Simulation summary

At the r²SCAN+rVV10 level, Ca10PbSb5 (space group Amm2) (far pair) shows a density of states within about 0.4 eV of the Fermi level of 0.250 states/eV per atom. According to mBEEF, In substituting for Ge in CaRh2GeP (space group I4mm) (20% In) has a density of states within about 0.4 eV of the Fermi level of 0.425 states/eV per atom. At the PBEsol level, a neutral Hf vacancy in Ba3Hf2VO9 (space group P-3m1) (30-atom cell) shows a spin polarisation near the Fermi level of -32.49 %, a net spin moment of the cell of 1.909 μB and a largest spin moment on one atom of 0.405 μB. At the HSE06 level, Sc4ZnC2Bi (space group P-6m2) shows a density of states within about 0.2 eV of the Fermi level of 0.381 states/eV per atom. According to PBEsol, triclinic Ag2CdGeTe3S (space group P1, no. 1) has a formation energy of -0.2 eV per atom. According to PBEsol, a (100) film of Ta8Pd (about 10 Å thick, with Nb for the outermost Ta) has a mean distance to the nearest neighbour of 2.709 Å, a height between the outermost atoms of 7.822 Å and a distance from a replaced site to the nearest atom of the rest of the film of 2.760 Å. At the PBEsol level, orthorhombic FeRu3Co2Ni2 (space group Fmm2, no. 42) shows a density of states within about 0.4 eV of the Fermi level of 1.336 states/eV per atom, a spin polarisation near the Fermi level of -2.21 %, a largest spin moment on one atom of 2.336 μB and an energy of mixing from Ru2CoNi and Fe2CoNi in the Pmmm structure of 4.840 meV/atom. At the PBEsol level, ruthenium incorporated on the iron sublattice (Ru_Fe) in cubic FeCo7 (space group Fm-3m, no. 225) (on 1 of 4 sublattice sites) (remark: doubtful) shows a net spin moment of the cell of 51.72 μB. According to GW (G0W0 from r²SCAN), the neutral oxygen vacancy (V_O) (next to 1 Al, 1 In and 1 Zn) in orthorhombic ZnInAlO4 (space group Cmcm, no. 63) (28-atom supercell) has a calculated widest gap near the Fermi level of 3.295 eV and a calculated gap between filled and empty levels of 3.295 eV. According to SevenNet-l3i5 (machine-learned potential), carbon incorporated on the nitrogen sublattice (C_N) (site 2 of 4) in monoclinic ordered Sc0.875Ga0.125N (space group C2/m, no. 12) (on 1 of 24 sublattice sites) has a substitution energy of 3.0 eV. At the vdW-DF-C09 level, the neutral tungsten vacancy (V_W) in trigonal NbWSi2C4 (space group P3m1, no. 156) (32-site supercell, all Δμ = 0 relative to the elemental phases) (remark: doubtful: it includes the strain energy of another functional's geometry) shows a formation energy of 2.6 eV. According to AM05, the (11-20) surface of CoNiCu3 (space group R3m) (6.2 Å film) has a work function of 4.3 eV. At the PBEsol level, monoclinic Hf2Zr2C2SO (space group P2/m, no. 10) shows a calculated band gap of 0.0 eV. According to rev-vdW-DF2, monoclinic In3Ga3Se4Te2 (space group Cm, no. 8) has a volume of 30 Å³ per atom. At the SOGGA level, tetragonal AgSn4Sb5 (space group I4/mmm, no. 139) (remark: doubtful: it includes the strain energy of another functional's geometry) shows a formation energy of 0.0 eV per atom. At the r²SCAN level, nitrogen incorporated on the oxygen sublattice (N_O) (next to 1 P) in serrabrancaite (H2MnPO5) (on 1 of 20 sublattice sites) (remark: not the ground state) shows a net spin moment of the cell of 15 μB and a largest spin moment on one atom of 3.454 μB.